Calculated properties

We ran r2SCAN+rVV10 on MnCoIrSi (F-43m) and found that its atomic volume is 12.3 Å^3/atom.